We ran LAK + Boltzmann transport with a constant mean free path on Ni3Sn4 (C2/m) (r2SCAN-optimized geometry with lattice parameters b < c < a) (remark: not checked against measurements) and found that its [ρ(B) − ρ(0)]/ρ(0) (orbital, B ⊥ J, mean of three axes, Bλ = 100 T nm) is 1.5 %, its [ρ(B) − ρ(0)]/ρ(0) (orbital, B ⊥ J, mean of three axes, Bλ = 1000 T nm) is 42 %, its orbital contribution to the longitudinal magnetoresistance at Bλ = 100 T nm, averaged over x, y and z is 0.76 % and its orbital contribution to the longitudinal magnetoresistance at Bλ = 1000 T nm, averaged over x, y and z is 21 %.

When Zr6CuBi2 (P-62m) (r2SCAN structure) is calculated with LAK + Boltzmann transport with a constant mean free path (remark: not checked against measurements), the [ρ(B) − ρ(0)]/ρ(0) (orbital, B ⊥ J, mean of three axes, Bλ = 100 T nm) is 0.94 %, the [ρ(B) − ρ(0)]/ρ(0) (orbital, B ⊥ J, mean of three axes, Bλ = 1000 T nm) is 33 %, the orbital contribution to the longitudinal magnetoresistance at Bλ = 100 T nm, averaged over x, y and z is 0.45 % and the orbital contribution to the longitudinal magnetoresistance at Bλ = 1000 T nm, averaged over x, y and z is 16 %.

We ran LAK + Boltzmann transport with a constant mean free path on CaRu2As2 (I4/mmm) (r2SCAN-relaxed structure) (remark: not checked against measurements) and found that its [ρ(B) − ρ(0)]/ρ(0) (orbital, B ⊥ J, mean of three axes, Bλ = 100 T nm) is 0.38 %, its [ρ(B) − ρ(0)]/ρ(0) (orbital, B ⊥ J, mean of three axes, Bλ = 1000 T nm) is 15 %, its orbital contribution to the longitudinal magnetoresistance at Bλ = 100 T nm, averaged over x, y and z is 0.14 % and its orbital contribution to the longitudinal magnetoresistance at Bλ = 1000 T nm, averaged over x, y and z is 5.2 %.

We ran PBEsol + Boltzmann transport with a constant mean free path on orthorhombic BaNi2P4 (crystal structure from r²SCAN, cell edges a, b, c in order of increasing length) (remark: not checked against measurements) and found that its [ρ(B) − ρ(0)]/ρ(0) (orbital, B ⊥ J, mean of three axes, Bλ = 100 T nm) is 1.3 %, its [ρ(B) − ρ(0)]/ρ(0) (orbital, B ⊥ J, mean of three axes, Bλ = 1000 T nm) is 49 %, its orbital contribution to the longitudinal magnetoresistance at Bλ = 100 T nm, averaged over x, y and z is 0.31 % and its orbital contribution to the longitudinal magnetoresistance at Bλ = 1000 T nm, averaged over x, y and z is 7.5 %.